Compound	System	Functional	Remark	Result
CH3CHOH adsorbed on the Rh(111) surface precovered with 9.9 × 10^14 CO/cm²	1.01 nm² cell	rev-vdW-DF2	this method missed its lab check on clean surfaces; includes a transfer of charge that depends on the cell, and is probably overstated	formation energy relative to CH4(g), H2O(g) and H2(g) 1.23 eV
oxygen vacancy near the SiO2/Si(111) interface	2.5 Å into the amorphous SiO2 from interface 2, at a site bonded to 2 Si, Fermi level at the VBM of Si, against O2 molecules	DFT-HSE06	one site in one model; not checked against measurements	defect formation energy in charge state +2 6.69 eV; defect formation energy in charge state 0 4.94 eV
Al(N(CH3)2)(hfac) adsorbed on Al-terminated θ-CuAl2(001)	hfac: hexafluoroacetylacetonate	RPBE//rev-vdW-DF2	the same calculation in rev-vdW-DF2 missed its lab check	formation energy (against Al(s), CH4(g), NH3(g), H2O(g), HF(g) and H2(g)) 10.85 eV
absorbed moisture (a single H2O, molecular or as two -OH groups) in amorphous indium-gallium-zinc oxide with a metal atom ratio of 5:1:6	at a site beside a void where it rests at charge 0 as two hydroxyls, with O bonded to Zn at 1.99 Å, In at 2.30 Å, In at 2.47 Å, and O bonded to Zn at 2.01 Å, Zn at 2.03 Å, In at 2.16 Å, Fermi level at the conduction band minimum, against water vapour	DFT-HSE06	a learned potential made the glass; not checked against measurements, and a related check on crystals missed; without dispersion; one site in one model	formation energy in charge state 0 -1.07 eV
single N-for-O substitution in an amorphous InGaZnO4 model obtained by cooling at 3 K ps⁻¹	at an O site originally bonded to Ga at 1.87 Å, Zn at 2.06 Å, In at 2.12 Å, Fermi level at the conduction band minimum, against ½N2 and ½O2	DFT-HSE06	a learned potential made the glass; not checked against measurements, and a related check on crystals missed; a single hole may be bound too weakly; one site in one model	formation energy in charge state 0 4.52 eV
atomic Co adsorbed on Co/Si-terminated CoSi(100) precovered with 8.5 SiCl per nm²	1.17 nm² cell	RPBE//rev-vdW-DF2	the same calculation in rev-vdW-DF2 missed its lab check on clean surfaces; the layer rearranges into a higher form than its reference, and a lower one may exist; the search may have missed a lower arrangement of the layer	formation energy relative to Co(s) -0.73 eV; change in adsorption energy relative to the clean surface (positive = weaker binding) -1.68 eV
adsorbed CCCHCC on Al/Ni-terminated NiAl(110)	-	optB88-vdW//rev-vdW-DF2	the same calculation in rev-vdW-DF2 missed its lab check	formation energy ΔEf with respect to gaseous CH4 and H2 8.46 eV
atomic hydrogen adsorbed on ruthenium (10-15) with oxygen preadsorbed at 13.3 atoms/nm²	1.35 nm² cell	RPBE//rev-vdW-DF2	the same calculation in rev-vdW-DF2 missed its lab check on clean surfaces; the layer rearranges into a higher form than its reference, and a lower one may exist; the search may have missed a lower arrangement of the layer	formation energy with H2(g) as the reference state 0.54 eV; change in adsorption energy relative to the clean surface (positive = weaker binding) 1.06 eV
single Mo atom adsorbed on Mo(110) with 8.0 preadsorbed O atoms per nm²	1.12 nm² cell	rev-vdW-DF2	this method missed its lab check on clean surfaces	formation energy relative to Mo(s) 1.86 eV; change in adsorption energy relative to the clean surface (positive = weaker binding) 0.74 eV
CH3CHC adsorbed on Pt(111)	-	r2SCAN+rVV10//rev-vdW-DF2	the same calculation in rev-vdW-DF2 missed its lab check	formation energy ΔEf with respect to gaseous CH4 and H2 2.01 eV
Ni(CH3N(CH3)CH2C(CH3)O) adspecies on (111)-oriented Ni	-	rev-vdW-DF2	this method missed its lab check	reaction energy of formation from solid nickel and the gases CH4, H2O, NH3 and H2 4.62 eV
W vacancy in amorphous W50Si20N30	mean over sites	DFT-r2SCAN	not checked against measurements; a learned potential made the glass; sites were chosen for an easy hop of the host's atom	defect formation energy with the W chemical potential taken from bulk W 1.31 eV
interstitial H near the interface of Si3N4 on the polar faces of Al0.25Ga0.75N	1.4 Å into the amorphous Si3N4 from interface 1, the metal face, (0001), of Al0.25Ga0.75N against Si3N4, bonded to 1 N at charge +1, bonded to 1 Si at charge -1, Fermi level at the VBM of Al0.25Ga0.75N, against H2 molecules	HISS	one site in one model; the H stays a proton, with its electrons on the stack's own atoms; not checked against measurements	defect formation energy in charge state 0 1.15 eV
TiCl2 on the Si/Ti-terminated C54 TiSi2(131) surface (a < b < c setting)	-	r2SCAN+rVV10//rev-vdW-DF2	the same calculation in rev-vdW-DF2 missed its lab check	formation energy relative to Ti(s), HCl(g) and H2(g) -5.55 eV
Ir(cod) adsorbed on Si-terminated IrSi(011) (axes b < a < c)	cod: 1,5-cyclooctadiene	r2SCAN+rVV10//rev-vdW-DF2	the same calculation in rev-vdW-DF2 missed its lab check	formation energy relative to Ir(s), CH4(g) and H2(g) 6.79 eV
adsorbed CH2CHCH2 on Ni/Si-terminated NiSi(111)	-	rev-vdW-DF2	this method missed its lab check	formation energy ΔEf with respect to gaseous CH4 and H2 1.17 eV
V_O near the orthorhombic Hf0.5Zr0.5O2(100)/amorphous Al2O3 interface	0.0 Å into the amorphous Al2O3 from interface 1, at a site bonded to 2 Al + 1 Hf + 1 Zr, Fermi level at the VBM of orthorhombic Hf0.5Zr0.5O2, against O2 molecules	DFT-r2SCAN	one site in one model; a lower structure may be missing; not checked against measurements	defect formation energy in charge state +2 -0.57 eV
O_i in a-In2O3	at a site where it rests at charge 0 as a peroxide ion, with O bonded to In at 2.13 Å, In at 2.21 Å, and O bonded to In at 2.18 Å, In at 2.28 Å, Fermi level at the conduction band minimum, against ½O2	DD-PBE0	a learned potential made the glass; not checked against measurements, and a related check on crystals missed; a single hole may be bound too weakly; one site in one model	formation energy in charge state -1 0.54 eV
CHCHCHCHC(C)O adsorbed on the Ir(211) surface	-	r2SCAN+rVV10//rev-vdW-DF2	the same calculation in rev-vdW-DF2 missed its lab check	formation energy relative to CH4(g), H2O(g) and H2(g) 5.85 eV
N_O defect in a-In-Ga-Zn-O with a cation ratio of In:Ga:Zn = 3:1:1	at an O site originally bonded to In at 2.06 Å, In at 2.06 Å, In at 2.17 Å, Fermi level at the conduction band minimum, against ½N2 and ½O2	HISS	a learned potential made the glass; not checked against measurements, and a related check on crystals missed; a single hole may be bound too weakly; one site in one model	formation energy in charge state 0 4.31 eV
Cl interstitial in an amorphous In-Zn mixed oxide (In:Zn = 1:5 by moles of metal)	mean over sites, Fermi level at the conduction band minimum, against ½Cl2	DFT-r2SCAN	a learned potential made the glass; not checked against measurements	formation energy in charge state -1 -0.83 eV
SiH2Cl(ads) on Si-terminated WSi2(112), tetragonal phase	-	optB88-vdW//rev-vdW-DF2	the same calculation in rev-vdW-DF2 missed its lab check	formation energy relative to SiH4(g), HCl(g) and H2(g) -1.76 eV
SiF3 adsorbed on Ru/Si-terminated CsCl-type RuSi(110)	-	rev-vdW-DF2	this method missed its lab check	formation energy relative to HF(g), SiH4(g) and H2(g) -4.84 eV
CH3CO adsorbate on RuAl(100), Al-terminated	-	RPBE//rev-vdW-DF2	the same calculation in rev-vdW-DF2 missed its lab check	formation energy relative to CH4(g), H2O(g) and H2(g) 2.10 eV
O_i point defect near the interface of a-Al2O3 on a-InGaZnO4	0.5 Å into the amorphous InGaZnO4 from interface 1, bonded to 1 O at charge +2, bonded to 2 Ga + 1 Zn at charge -2, Fermi level at the VBM of amorphous InGaZnO4, against O2 molecules	DFT-HSE06	one site in one model; not checked against measurements	defect formation energy in charge state +2 -1.10 eV; defect formation energy in charge state +1 0.00 eV; defect formation energy in charge state 0 1.30 eV
an O vacancy near the interface of amorphous HfO2 on amorphous In3GaZn2O8	2.0 Å into the amorphous HfO2 from interface 1, at a site bonded to 2 Hf + 1 Zn, Fermi level at the VBM of amorphous In3GaZn2O8, against O2 molecules	DFT-r2SCAN	one site in one model; not converged with the cell's size; not checked against measurements	defect formation energy in charge state 0 5.01 eV
interstitial O2 molecule in 1:3:6 amorphous In-Ga-Zn oxide (ratio In:Ga:Zn)	at a site beside a void where it rests at charge 0 as a triplet O2 molecule, with O bonded to no metal, and O bonded to Zn at 2.43 Å, Fermi level at the conduction band minimum, against O2 gas	HISS	a learned potential made the glass; not checked against measurements, and a related check on crystals missed; without dispersion; one site in one model	formation energy in charge state 0 0.91 eV; formation energy in charge state -1 -0.02 eV; formation energy in charge state -2 -0.78 eV
self-trapped-hole peroxide center with net charge +2 in amorphous In-Ga mixed oxide ([In]:[Ga] = 3:1)	on atoms within a few Å of an O site at the top of the valence band, originally bonded to Ga at 1.82 Å, In at 2.06 Å, In at 2.10 Å, Fermi level at the conduction band minimum, against the perfect film	HISS	a learned potential made the glass; not checked against measurements, and a related check on crystals missed; one site in one model	formation energy in charge state +2 2.87 eV
SiClF(ads) on Si-terminated MoSi2(112), tetragonal phase	-	r2SCAN+rVV10//rev-vdW-DF2	the same calculation in rev-vdW-DF2 missed its lab check	formation energy with HF(g), SiH4(g), HCl(g) and H2(g) as reference species -2.74 eV
interstitial H near the interface of orthorhombic Hf0.5Zr0.5O2(100) on amorphous SiO2	4.0 Å into the orthorhombic Hf0.5Zr0.5O2 from interface 2, bonded to 1 O at charge +1, bonded to 2 Hf + 1 Zr at charge -1, Fermi level at the VBM of orthorhombic Hf0.5Zr0.5O2, against H2 molecules	DFT-r2SCAN	one site in one model; not checked against measurements	defect formation energy in charge state +1 -1.91 eV; defect formation energy in charge state -1 4.40 eV
absorbed moisture (a single H2O, molecular or as two -OH groups) in amorphous indium-gallium-zinc oxide with a metal atom ratio of 2:1:3	at a site beside a void where it rests at charge 0 as two hydroxyls, with O bonded to Ga at 2.02 Å, In at 2.12 Å, and O bonded to Ga at 1.89 Å, Zn at 2.06 Å, In at 2.43 Å, Fermi level at the conduction band minimum, against water vapour	HSE06 (relaxed in HSE06)	a learned potential made the glass; not checked against measurements, and a related check on crystals missed; without dispersion; one site in one model	formation energy in charge state 0 -0.84 eV
O vacancy near the interface of HfO2/SiO2 on the (001) surface of Si	2.6 Å into the amorphous SiO2 from interface 4, the lower (001) face of Si against SiO2, at a site bonded to 2 Si, Fermi level at the VBM of Si, against O2 molecules	DFT-r2SCAN	one site in one model; includes a wider rearrangement of the stack; not converged with the cell's size; not checked against measurements	defect formation energy in charge state 0 5.70 eV